We ran rev-vdW-DF2 on BSb in P6_3/mmc and found that its crystal density is 4.744 g/cc, its mean NN distance is 2.150 Å, its unit-cell parameter a is 3.724 Å and its average distance from the Sb site to its 3 nearest neighbors is 2.150 Å.
We ran PBEsol on AsF4Na in Cmcm and found that its ΔEf is -2.32 eV per atom.